First-principles data

Task: estimate the r2SCAN result for a neutral nitrogen vacancy (site 3 of 4) in hafnium titanium nitride (HfTi5N6) [P4/mmm, tetragonal] (48-atom cell, from the pure elements).
Answer: defect formation enthalpy ΔH_f 3.09 eV

Q: What does r2SCAN+rVV10 give for a neutral native sulfur interstitial in cadmium zinc sulfide (Cd2ZnS3) [Pmn21, orthorhombic] (24-atom cell, from the pure elements)?
A: The defect formation enthalpy ΔH_f is 1.56 eV.

Task: estimate the PBEsol result for a neutral native sulfur interstitial in Zn2Cd5STe6 [P1, triclinic] (28-atom cell, from the pure elements).
Answer: defect formation enthalpy ΔH_f 0.81 eV

Q: What does AM05 give for a neutral gold vacancy (14-fold site) in MgYAu4Al2 intermetallic [R-3m, rhombohedral] (32-atom cell, from the pure elements) (remark: doubtful: it includes the strain energy of another functional's geometry)?
A: The defect formation enthalpy ΔH_f is 1.34 eV.

Q: What does HSE06 give for a neutral Ti vacancy in Zr2Ti2VC5 [R-3m] (40-atom cell, from the pure elements) (remark: doubtful: it includes the strain energy of another functional's geometry)?
A: The defect formation enthalpy ΔH_f is 9.17 eV.

Task: estimate the PBEsol result for neutral copper at an interstitial site in magnesium cadmium zinc sulfide (Mg3CdZn4S8) [Cm, monoclinic] (32-atom cell, from the pure elements).
Answer: defect formation enthalpy ΔH_f 2.44 eV

Task: estimate the vdW-DF result for a neutral silver vacancy in barium silver aluminum hydride (BaAgAlH6) [F-43m, cubic] (36-atom cell, from the pure elements) (remark: doubtful: it includes the strain energy of another functional's geometry).
Answer: defect formation enthalpy ΔH_f -0.46 eV

Task: estimate the HSE06 result for a neutral zirconium vacancy (12-fold site) in Zr4PdAg intermetallic [P4/mmm, tetragonal] (24-atom cell, from the pure elements) (remark: doubtful: it includes the strain energy of another functional's geometry).
Answer: defect formation enthalpy ΔH_f 3.35 eV

Q: What does PBEsol give for a neutral W vacancy in Ti2W [I4/mmm] (27-atom cell, Ti-rich)?
A: The defect formation enthalpy ΔH_f is 2.12 eV.

Q: What does SCAN+rVV10 give for a neutral tungsten antisite on the selenium site (site 2 of 3) in Sn3WS5Se3 [Cm, monoclinic] (24-atom cell, from the pure elements) (remark: doubtful: it includes the strain energy of another functional's geometry)?
A: The defect formation enthalpy ΔH_f is 3.95 eV.

Q: What does PBEsol give for a neutral yttrium vacancy (next to 3 S and 3 Se) in Y3SeS2 [P-3m1, trigonal] (24-atom cell, from the pure elements) (remark: doubtful)?
A: The defect formation enthalpy ΔH_f is 1.20 eV.

Task: estimate the HSE06 result for a neutral Ni vacancy (site 1 of 3) in Pt6PdNi8 [C2/m] (30-atom cell, from the pure elements) (remark: doubtful: it includes the strain energy of another functional's geometry).
Answer: defect formation enthalpy ΔH_f 1.51 eV

Task: estimate the r2SCAN+SOC result for a neutral native magnesium interstitial in MgZr6Bi2 intermetallic [P31m, trigonal] (27-atom cell, from the pure elements) (remark: doubtful: it includes the strain energy of another functional's geometry).
Answer: defect formation enthalpy ΔH_f 3.08 eV

Task: estimate the r2SCAN result for a neutral fluorine vacancy (site 1 of 3) in scandium indium fluoride (Sc2InF7) [Cmmm, orthorhombic] (30-atom cell, from the pure elements).
Answer: defect formation enthalpy ΔH_f 6.47 eV

Q: What does HSE06 give for a neutral phosphorus antisite on the indium site in Ga2In2PAs3 [P-4m2, tetragonal] (32-atom cell, from the pure elements) (remark: doubtful: it includes the strain energy of another functional's geometry)?
A: The defect formation enthalpy ΔH_f is 2.83 eV.

Q: What does PET-MAD-S 1.6+D3(BJ) (machine-learned potential) give for a neutral antimony vacancy (site 1 of 4) in gallium aluminum antimonide (Ga2Al5Sb7) [I-4m2, tetragonal] (28-atom cell, from the pure elements)?
A: The defect formation enthalpy ΔH_f is 3.26 eV.

Q: What does PET-OMAD-S (machine-learned potential) give for a neutral gold antisite on the zinc site in Au2Zn2In intermetallic [I4/mmm, tetragonal] (25-atom cell, from the pure elements)?
A: The defect formation enthalpy ΔH_f is 0.20 eV.

Task: estimate the r2SCAN+rVV10 result for a neutral C interstitial in Ir4Co [C2/m] (30-atom cell, Co-rich) (remark: doubtful: it includes the strain energy of another functional's geometry).
Answer: defect formation enthalpy ΔH_f 1.71 eV

Q: What does PBEsol give for a neutral tellurium antisite on the selenium site (site 2 of 2) in Ge5S2Se2Te [Cm, monoclinic] (30-atom cell, from the pure elements)?
A: The defect formation enthalpy ΔH_f is 0.43 eV.

Task: estimate the SCAN+rVV10 result for a neutral ruthenium antisite on the platinum site in RuPt4Cu2Al intermetallic [P4/mmm, tetragonal] (32-atom cell, from the pure elements) (remark: doubtful: it includes the strain energy of another functional's geometry).
Answer: defect formation enthalpy ΔH_f 0.70 eV

Q: What does r2SCAN+D3(BJ)-ATM give for a neutral Zr vacancy (site 2 of 2) in Zr3TiN4 [P-1] (32-atom cell, from the pure elements)?
A: The defect formation enthalpy ΔH_f is 2.57 eV.

Q: What does r2SCAN give for a neutral arsenic antisite on the phosphorus site (site 4 of 7) in Ga8P7As [P1, triclinic] (32-atom cell, from the pure elements)?
A: The defect formation enthalpy ΔH_f is 0.17 eV.

Q: What does HSE06 give for a neutral native tellurium interstitial in cesium lutetium telluride (CsLuTe2) [R-3m, rhombohedral] (28-atom cell, from the pure elements) (remark: doubtful: it includes the strain energy of another functional's geometry)?
A: The defect formation enthalpy ΔH_f is 1.63 eV.

Q: What does LDA give for neutral fluorine at an interstitial site in infinite-layer CuCaO2 (32-atom cell, from the pure elements) (remark: doubtful: it includes the strain energy of another functional's geometry)?
A: The defect formation enthalpy ΔH_f is -2.13 eV.